First-principles data

surface step RhCl(PF₃)₂* + H* → Rh(PF₃)₂* + HCl* on the Al/Rh-terminated (110) face of RhAl by harmonic transition-state theory on r2SCAN+rVV10//rev-vdW-DF2 (remark: the same calculation in rev-vdW-DF2 missed its lab check on barriers; only an estimate, as no saddle converged) => log10 of the forward rate constant in s⁻¹ (200 °C, per site at unit coverages) 5.2, log10 of the forward rate constant in s⁻¹ (300 °C, per site at unit coverages) 6.9, log10 of the forward rate constant in s⁻¹ (400 °C, per site at unit coverages) 8.2, log10 of the backward rate constant in s⁻¹ (300 °C, per site at unit coverages) 13.1
aqueous conversion of [Zn(C6H5O2)(H2O)4]⁺ (octahedral, singlet, ligand bound by 1 phenolic O and 1 phenolic OH, protonated at coordinated phenolic O) to [Zn(C6H5O2)(H2O)5]⁺ (octahedral, singlet, ligand bound by 1 phenolic O, protonated at phenolic O), balanced by liquid water; ligand, in any protonation state: catecholate by r2SCAN-D4/SMD//B3LYP-D4 with no outer waters (remark: not checked against measurements) => standard Gibbs energy change at 25 °C 11.0 kJ/mol
elementary step cyclo[CH(O)CH₂CH₂CHCHCH]* + O* -> cyclo[CH(O)CH₂CHCHCHCH]* + OH* on the Ru(101̄5) surface by harmonic transition-state theory on optB88-vdW//rev-vdW-DF2 (remark: the same calculation in rev-vdW-DF2 missed its lab check on barriers) => log10 of the forward rate constant in s⁻¹ (200 °C, per site at unit coverages) -1.1, log10 of the forward rate constant in s⁻¹ (300 °C, per site at unit coverages) 1.4, log10 of the forward rate constant in s⁻¹ (400 °C, per site at unit coverages) 3.1, log10 of the backward rate constant in s⁻¹ (300 °C, per site at unit coverages) 0.6
wurtzite AlN with Ca on 8.33% of the cation sites and Zr on 8.33% of the cation sites, (0001) film at -1% biaxial strain, one quasi-random Al40Ca4Zr4N48 cell by DFT-LDA (remark: not checked against measurements) => static permittivity perpendicular to c (at fixed strain) 9.28, static permittivity along c (at fixed strain) 11.50
tetragonal (P42/nmc) ZrO2 with La on 12.5% of the cation sites, Ge on 6.25% of the cation sites and compensating vacancies on 3.12% of the O sites, stress-free, one quasi-random Zr26La4Ge2O62 cell by HSE06 hybrid DFT (remark: not checked against measurements; the tetragonal cell is distorted, and is tetragonal only on average) => theoretical band gap (counting any defect levels) 5.39 eV
β-Si3N4(0001) with 6.0 NH2 and 6.0 NH per nm², reaction N-H* + HfCp(NMe2)3 → N-Hf(NMe2)3* + CpH (first ligand exchange), 1.50 nm² cell by transition-state theory on rev-vdW-DF2//r2SCAN+rVV10 (remark: r2SCAN+rVV10 missed its lab check on barriers; a higher saddle may lie on the way) => log10 of the rate constant of crossing the barrier in s⁻¹ (from the adsorbed state, 100 °C) -12.4, log10 of the rate constant of crossing the barrier in s⁻¹ (from the adsorbed state, 200 °C) -7.0, log10 of the rate constant of crossing the barrier in s⁻¹ (from the adsorbed state, 300 °C) -3.5, log10 of the rate constant of crossing the barrier in s⁻¹ (from the adsorbed state, 400 °C) -1.0
thermal-mode ALD of MoSi₂, step 1 Mo(PF₃)₆, step 2 SiH₃Cl, on the Si-terminated tetragonal MoSi₂(112) growth surface, doses: 10 Pa for 2 s then 100 Pa for 10 s, with 5 s purges by a mean-field microkinetic model on RPBE//rev-vdW-DF2 (worse than guessing on published processes) (remark: this model missed its lab check; saturation is unsure, as dense layers rebuild the surface; no growth of MoSi2; that may be false, as this functional puts deposition too far uphill) => net Mo growth per cycle (100 °C) 0.00 atoms/nm², net Si growth per cycle (100 °C) 0.00 atoms/nm², net Mo growth per cycle (200 °C) 0.00 atoms/nm², net Si growth per cycle (200 °C) 0.00 atoms/nm², net Mo growth per cycle (300 °C) 0.00 atoms/nm², net Si growth per cycle (300 °C) 0.00 atoms/nm²
Ti solute at the Σ9(221)[11̄0] STGB in fcc Rh, one solute atom per 0.87 nm² by RPBE (remark: only its sign in r2SCAN was checked against measurements) => Rice-Wang change in the work of separation per solute atom (negative if embrittling) (solute at its most stable site on either fracture surface) -0.26 eV
α-aluminium oxide, oxygen–chlorine complex (Oᵢ–Cl_O), in its lowest form at each charge by HSE06 hybrid DFT (remark: not checked against measurements) => transition level above valence band (+1/-1) 3.82 eV, pressure coefficient of the transition level's height above the valence band (+1/-1) 0 meV/GPa, pressure coefficient of the transition level's depth below the conduction band (+1/-1) 51 meV/GPa
product adduct of SiCl₂(OCH₃)(CH₂CH₂CH₃) and SiCl(OSiH₃)₃ resulting from the gas-phase reaction between SiCl₃(CH₂CH₂CH₃) and Si(OCH₃)(OSiH₃)₃, singlet; second reactant: a molecular model of a methoxy group; surface modeled: silica by PBE0-D3(BJ)//ωB97X-D3(BJ) (remark: not checked against measurements) => enthalpy at 298 K relative to the separated reactants -33.8 kJ/mol
non-crystalline SiO₂ with 4.1 surface OH groups per square nanometer, bis(ethylcyclopentadienyl)ruthenium adsorbed on a full inhibitor layer of trimethoxy(propyl)silane (bound by Si(nPr)(OMe)3 + H* → SiC5H13O2* + CH4O; 2.8 per nm²), less one molecule per cell,, 1.45 nm² cell by r2SCAN+rVV10 (remark: not checked against measurements; one patch of a glass that a learned potential made; the slab has a lower form) => molecular adsorption energy (negative if bound) -0.84 eV
reaction of TaF₅ with HCl to form TaClF₄ and HF in the gas phase by PW6B95-D3(BJ)//ωB97X-D3(BJ) (remark: the same calculation in ωB97M-V missed its lab check on activation energies; the saddle lies below the separated products) => activation enthalpy at 298 K (from separated reactants, singlet path) 19.3 kJ/mol
IrH + O channel of gas-phase Ir(O)H dissociation by B2GP-PLYP-D3(BJ)//ωB97X-D3(BJ) (remark: not checked against measurements) => bond dissociation energy at 0 K 4.85 eV
platinum dialuminide [Fm3̄m, cubic], 0.2 at.% excess Al by RPBE + transition-state theory with r2SCAN vibrations (remark: the same calculation in r2SCAN missed its lab check on diffusion in compounds; a lower path may exist) => Arrhenius activation energy at 300 °C of the net-transport (not tracer) diffusivity of Pt 2.91 eV, log10 of the net-transport (not tracer) diffusivity of Pt in cm²/s at 100 °C -43.7, log10 of the net-transport (not tracer) diffusivity of Pt in cm²/s at 300 °C -29.8, log10 of the net-transport (not tracer) diffusivity of Pt in cm²/s at 400 °C -26.0
monoclinic HfO2 [P21/c], N on O's site next to N on O's site, charge +2, spin 1, on the O site with 3 Hf at a mean 2.08 Å and the O site with 3 Hf at a mean 2.08 Å, about C1 symmetry, nucleus: N with 1 N at 1.27 Å and 3 Hf at 2.26 to 2.35 Å, part of the defect, 1.27 Å from the atom with the most spin by HSE06 hybrid DFT => net p spin on the atom (in its PAW sphere) 0.464 electrons
isolated neutral Br–Ir atom pair, lowest electronic state found, relative to the separate atoms by scalar-relativistic CCSD(T) (remark: not checked against measurements) => interaction energy (0.5 Å apart) 3177.7 eV, interaction energy (0.6 Å apart) 1663.5 eV, interaction energy (0.7 Å apart) 940.2 eV, interaction energy (0.8 Å apart) 563.8 eV, interaction energy (0.9 Å apart) 348.4 eV, interaction energy (1 Å apart) 217.4 eV
pristine W(110), O atom (bonded to C; one of 3 alike) of intact adsorbed Mo(CO)6, coverage 0.88 per nm² by PBEsol ΔSCF on r2SCAN+rVV10 geometries (remark: its lab check passed, but had no case like this; at best metastable, as a reacted form is lower; a charge-transfer final state, so the main line may lie higher) => core-level O 1s binding energy (from the Fermi level, calibrated to one measured line) 532.82 eV
layered hexagonal AlN alloyed with Zn and V (25% and 12.5% of the cation sublattice, respectively), flat layers imposed, stress-free, one quasi-random Al30Zn12V6N48 cell by r2SCAN+rVV10 (remark: not checked against measurements) => lattice constant a 3.311 Å, lattice constant c 4.308 Å
wurtzite AlN [P63mc], interstitial H, charge 0, spin 1/2, about C3v symmetry, nucleus: H with 3 Al at 1.97 Å and 3 N at 2.10 to 2.11 Å, part of the defect and with the most spin by r2SCAN on HSE06 geometries (remark: this charge is never the stable one) => isotropic ¹H hyperfine coupling a 1162 MHz, axial ¹H hyperfine coupling b (A∥ = a + 2b) 0.10 MHz, net spin on the atom (in its Voronoi cell) 0.525 electrons
free-standing ZrO₂ slab (parent phase: monoclinic P21/c, orientation: (1̄11), cation layers: 5), with 2 H2O taken up on each face per 44 Å² cell by r2SCAN+rVV10 (remark: not checked against measurements) => change from the bulk in the spacing between cation layers 1 and 2 (counted from the surface, mean of both faces) 0.2 %, change from the bulk in the spacing between cation layers 2 and 3 (counted from the surface, mean of both faces) 0.4 %
single Fe atom adsorbed on Si(111) with a monolayer of H (one atop each top-layer Si atom) by rev-vdW-DF2 (remark: the same calculation in r2SCAN+rVV10 missed its lab check on barriers; the adatom is metastable, as it's lower once it enters or rearranges the surface; it lies within the top layers, so is no ordinary adatom) => hopping diffusion barrier in the easiest direction 0.854 eV
polar o-HfO₂ with 3.12% of the cations replaced by Ca and 1.56% of the O sites left vacant as compensation, (001) film at 0% biaxial strain, one quasi-random Hf31CaO63 cell by r2SCAN meta-GGA (remark: not checked against measurements) => mean static permittivity (at fixed strain) 21.5, static permittivity normal to the film (at fixed strain) 22.4, mean optical permittivity 4.65, static permittivity along the long axis a (at fixed strain) 19.2, static permittivity along b (at fixed strain) 23.0, static permittivity along the polar axis c (at fixed strain) 22.4
AlB2-type niobium diboride by RPBE + Boltzmann transport (remark: the same calculation in r2SCAN missed its lab check) => phonon-limited resistivity at 373 K (along a) 13.5 μΩ cm, phonon-limited resistivity at 373 K (along c) 13.3 μΩ cm, phonon-limited resistivity at 373 K (averaged over directions) 13.4 μΩ cm
isolated neutral He–Sr atom pair, lowest electronic state found, head-on collision, by centre-of-mass energy by scalar-relativistic ωB97M-V (remark: not checked against measurements) => distance of closest approach (at 1 eV) 1.998 Å, distance of closest approach (at 3 eV) 1.620 Å, distance of closest approach (at 10 eV) 1.269 Å, distance of closest approach (at 30 eV) 0.950 Å, distance of closest approach (at 100 eV) 0.647 Å, distance of closest approach (at 300 eV) 0.4362 Å